Calculated properties

At the ωB97X-D3(BJ) (ωB97X-V for some structures) level, the gas-phase protolysis Ru(acac)2(CO)2 + HCl → Ru(acac)Cl(CO)2 + Hacac (Hacac: acetylacetone (enol), acac: acetylacetonate) shows an entropy change from separated reactants to the transition state on the singlet potential energy surface at 298 K and 1 bar of -144.2 J/(mol K) and a ΔZPVE from the separated reactants to the singlet TS of 6.9 kJ/mol.
At the harmonic transition-state theory on rev-vdW-DF2 level, the reaction CH3OH* → CH2OH* + H* on Ru(0001) precovered with 1.3 (Cp) per nm² (1.59 nm² cell) (remark: this method missed its lab check on clean surfaces' barriers; any barrier to entering the layer is left out) shows a log10 γ (reaction probability per gas-phase collision with the surface, no blocking by the layer, 300 °C) of -3.4.
According to LAK ΔSCF on r2SCAN geometries, a Ga atom (neighbours O at 1.81, 1.83, 1.83 and 1.84 Å; nearest metal In at 2.94 Å; 3.94 Å from the defect) at an O vacancy (charge +2; the missing O was bonded to 1 In and 2 Ga; nearest metals Ga at 2.2 Å, In at 2.2 Å, Ga at 2.8 Å, Zn at 3.0 Å and In at 3.1 Å) in amorphous indium gallium zinc oxide with an atomic ratio of In:Ga:Zn = 2:3:1 (remark: not checked against measurements; a learned potential made the glass; without the cell's charged background, about 0.2 eV higher per unit of positive charge) has a Ga 2p XPS binding energy shift vs. the mean over Ga atoms in the defect-free film of -0.24 eV.
According to r2SCAN with a full core hole, an O atom (neighbours Ga at 1.88 Å (which has 5 O), Zn at 1.98 Å (4 O), In at 2.12 Å (6 O), Ga at 2.22 Å (5 O)) in amorphous indium gallium zinc oxide with an atomic ratio of In:Ga:Zn = 3:2:1 (pristine, quenched model 4, 1 eV broadening, energies calibrated against the measured ZnO peak) (remark: not checked against measurements; a learned potential made the glass) has an O K-edge σ<sub>abs</sub> at peak 1 of 2 of 1.27 Mb and a σ<sub>abs</sub> at O K-edge peak 2 of 2 of 0.85 Mb.
At the r2SCAN molecular dynamics level, the Si recoil in SiO<sub>2</sub> (silica) (low-quartz structure, supercell of 180 atoms at 0 K, struck atom bound to 4 O and launched along [-0.41 0.18 0.24 -1], 51° from the vector to one of them, O at forward distance 1.1 Å and lateral offset 1.2 Å) (remark: this method missed its lab check in oxides; from the kinematics of one head-on collision with a free atom) shows a minimum incident H ion energy to transfer the threshold displacement energy (any surviving defect) of 232 eV, a minimum incident He ion energy to transfer the threshold displacement energy (any surviving defect) of 71.2 eV, a minimum incident B ion energy to transfer the threshold displacement energy (any surviving defect) of 38.7 eV, a minimum incident F ion energy to transfer the threshold displacement energy (any surviving defect) of 32.3 eV, a minimum incident Ar ion energy to transfer the threshold displacement energy (any surviving defect) of 32.1 eV and a minimum incident As ion energy to transfer the threshold displacement energy (any surviving defect) of 39.2 eV.
At the HISS level, an O vacancy with 2 N in place of 2 O beside it near the interface of monoclinic HfO2(001) on amorphous SiO2 (0.7 Å inside the m-HfO<sub>2</sub> layer, measured from interface 1) (remark: one site in one model; involves a charge at which two N have bonded as N2 or its anion; the defect moves or rebonds away from this site; a nearby site is lower; a lower state of another sort isn't counted; the same calculation in HSE06 missed its lab check) shows an E(+5/+2) − E<sub>v</sub>, m-HfO<sub>2</sub> of 2.08 eV.
According to rev-vdW-DF2, CH<sub>3</sub>OH* on Ir(211) at an acac precoverage of 1.6 nm⁻² (1.82 nm² cell, acac: acetylacetonate) (remark: the layer has a lower arrangement that the search missed; the search may have missed a lower arrangement of the layer) has a shortest O-Ir distance (adsorbate O, surface Ir) of 2.17 angstrom, a C-H bond length of the adsorbed species of 1.10 angstrom, a C-O bond length of the adsorbed species of 1.44 angstrom and an O-H bond length of the adsorbed species of 1.01 angstrom.
According to DFT (r2SCAN), an O atom (bonded to 1 In and 2 Ga; to 2 In and 2 Ga without the defect; 2.25 Å from the defect) at an O vacancy (charge +2; the missing O was bonded to 4 Ga; nearest metals Ga at 2.2 Å, Ga at 2.3 Å, Ga at 3.1 Å, Ga at 3.1 Å and Ga at 3.1 Å) in amorphous In-Ga oxide (In:Ga = 1:5) (remark: such values missed their lab check; a learned potential made the glass; includes a lasting rearrangement of the glass) has an oxygen-17 quadrupolar coupling C_Q of 5.50 MHz and an electric field gradient asymmetry parameter of 0.49.
At the r2SCAN+rVV10 level, Ga-doped polar orthorhombic Hf<sub>0.5</sub>Zr<sub>0.5</sub>O<sub>2</sub> (Pca2₁) with Ga on 12.5% of cation sites and charge-compensating vacancies on 3.12% of O sites (lattice-matched to the polar phase's (001) plane under 0% biaxial strain, own minimum-energy orientation, cation disorder from a single Hf<sub>14</sub>Zr<sub>14</sub>Ga<sub>4</sub>O<sub>62</sub> SQS) shows an effective coordination number of Ga of 5.1, a d<sub>mean</sub>(Ga), bond length of 1.960 angstrom, an effective coordination number of Hf of 6.4, a d<sub>mean</sub>(Hf), bond length of 2.116 angstrom, an effective coordination number of Zr of 6.4 and a d<sub>mean</sub>(Zr), bond length of 2.129 angstrom.
According to LAK on r2SCAN geometries, an O atom (bonded to 4 Zn; 3.13 Å from the defect) at interstitial H (charge -1; as a hydroxyl; nearest metals Zn at 2.4 Å, Zn at 2.6 Å, Zn at 2.6 Å, Zn at 2.6 Å and Zn at 2.7 Å) in amorphous Ga-Zn oxide (Ga:Zn = 1:2) (remark: such values missed their lab check; a learned potential made the glass; metals trap two of the electrons, and in HSE06 such forms are almost never as stable as charge +1; includes a lasting rearrangement of the glass) has an oxygen-17 quadrupolar coupling C_Q of 1.37 MHz.
At the CCSD(T)//ωB97X-D3(BJ) level, the gas-phase dissociative ionization e⁻ + RhCp(OH2) → Rh(OH2)⁺ + Cp + 2 e⁻ (remark: not checked against measurements; a large triples correction; a structure keeps a stray imaginary mode) shows a thermochemical reaction threshold ΔE(0 K) of 9.90 eV.
According to DFT (r2SCAN), Re<sub>C</sub> in 4H-silicon carbide (P6<sub>3</sub>mc, No. 186) (4H polytype, Re displaced from the quasi-cubic C site, q = +3) has an off-center displacement of Re of 0.96 angstrom.